Calculated properties

* wurtzite GaN [P63mc], Li on Ga's site next to interstitial Li, in its lowest form at each charge: HSEsol (remark: not checked against measurements) lowest principal value of the force dipole tensor at defect charge q = 0 (positive when it dilates the crystal) 3.9 eV, middle principal value of the elastic dipole tensor Pij at q = 0 (positive = expands the crystal) 7.5 eV, largest eigenvalue of the defect force-dipole tensor at charge 0 (positive when the defect expands the lattice) 10.1 eV
* hydroxylated α-Al2O3(1-102), with 4.1 terminal OH and 4.1 bridging OH per nm², after adsorbing 3.3 HCl per nm², surface unit cell of 1.22 nm²: r2SCAN+rVV10 (remark: from a provisional projection; the starting surface has a lower form) average Al-O back-bond ICOHP before surface modification (bonds that stay intact, surface Al that receives 1 added Cl) -5.07 eV, final-state average ICOHP of the unbroken back bonds to O of surface Al atoms having 1 added Cl neighbours -4.56 eV
* diamond-cubic germanium [Fd3̄m], Al_Ge-Liᵢ complex, at the measured lattice, charge 0, C3v symmetry, local vibrational mode: the 3rd highest of 4, 2-fold degenerate: RPBE harmonic vibrational frequency (64-site supercell, single k-point) 345 cm-1
* α-cristobalite SiO2(101) with 4.9 single silanols per nm², band of the O-H stretch of hydrogen-bonded OH bonded to Si (the 3rd highest in wavenumber of 4 such; one mode per cell) at the reacting site before the step Si-O-H* + HfCl4 → Si-O-HfCl3* + HCl (earlier: SiCl4 binds at O-H and loses Cl as HCl, then H2O replaces the grafted group's Cl with OH, releasing HCl (three times)), 1.6 nm² cell: GGA-PBEsol mean bond distance of the stretching bonds 1.003 Å
* Nb solute at the Σ13 (314̄0)/[0001] symmetrical tilt grain boundary of hcp Ru, substitutional at the most compressed Ru site, one solute per 0.83 nm²: r²SCAN (remark: this method missed its lab check) solute segregation energy, referenced to a substitutional site in bulk Ru (negative values favour segregation) -0.21 eV
* the gas-phase protolysis NbH2Cl3 + H2 → NbH3Cl2 + HCl: PBE0-D3(BJ)//ωB97X-D3(BJ) (remark: the same calculation in ωB97M-V missed its lab check on transition metals' reaction enthalpies) enthalpy of reaction at 298 K 117.6 kJ mol⁻¹
* antiparallel bilayer of GaSe-type AlSe in AbbA AccA stacking, stacking written from the bottom layer up, anion sites capitalized: optB86b-vdW (remark: not checked against measurements; sensitive to the choice of valence shells) E − E(AbbA BaaB) 63.69 meV per unit cell, d_int (distance between the layers' facing atomic planes) 3.854 Å
* amorphous 3:1:2 indium-gallium-zinc oxide, O atom (bonded to 2 In and 2 Zn; 2.78 Å from the defect) at an O vacancy with one H 4.0 Å away (charge -1; as H on metal; the missing O was bonded to 2 In and 2 Zn; the metals nearest to the vacant site are In at 1.3 Å, In at 1.7 Å, In at 2.8 Å, Zn at 3.8 Å and Ga at 3.8 Å): r²SCAN (remark: not checked against measurements; a learned potential made the glass; metals trap two of the electrons, and in HSE06 such forms are almost never as stable as charge +1; without the cell's charged background, about 0.2 eV higher per unit of positive charge; with the core hole its sign may differ) O 1s BE shift (initial state only) vs. mean O BE of the defect-free film -0.09 eV, change in the atom's initial-state O 1s binding energy on introducing the defect 0.04 eV
* clean In-adatom InN(0001)-(2×2) surface, reaction NH3(g) → NH2* + H* (dissociative adsorption; NH2 goes to the In rest atom and H to the In adatom) at an adatom and the nearest rest atom (bare In and bare In), surface cell area 1.30 nm²: HSE06-D3(BJ)//r2SCAN+rVV10 (remark: r2SCAN+rVV10 missed its lab check on barriers; the path was followed in a higher electronic state) Ea (relative to the adsorbed state) 1.63 eV, TS energy vs. separated reactants 0.16 eV
* bare Ta(110) surface, ordered monolayer of the carboxylic acid C12H22O2 (R-COOH → RCOO* + ½ H2, R = undec-10-enyl), Γ = 4.35 molecules nm⁻², 1/cell: optB88-vdW on rev-vdW-DF2 geometries (remark: not checked against measurements; noisy by about 0.05 eV) work function of the surface without the monolayer 4.99 eV
* Sb-doped 2H-WSe₂ (P63/mmc, 6.25% of Se sites substituted, 2.0×10²¹ cm⁻³), ordered uncharged dopants in a bulk layered crystal, r2SCAN+rVV10-optimized lattice of the undoped material, spin-orbit effects ignored: r2SCAN on r2SCAN+rVV10 geometries (remark: not checked against measurements; the sampled k-points may miss some valleys) EV − EF (undoped host with the same number of holes in jellium) 0.461 eV
* cubic boron nitride (BN) [F4̄3m], O_N-V_B complex, charge +1, spin 3/2, about C3v symmetry, nucleus: N with 3 B at 1.53 Å, with the most spin, mean of 3 alike: HSE (remark: a state with opposed spins is lower; not HSE06's ground state) isotropic part of the nitrogen-14 hyperfine tensor 13.8 MHz, dipolar hyperfine coupling T of ¹⁴N (A∥ = A_iso + 2T) 13.1 MHz, ¹⁴N nuclear quadrupole coupling constant 3.49 MHz, electric field gradient asymmetry parameter 0.00, spin-up minus spin-down electron count in the atom's Voronoi cell 0.760 electrons, Ns↑ − Ns↓ in the atom's PAW sphere 0.024 electrons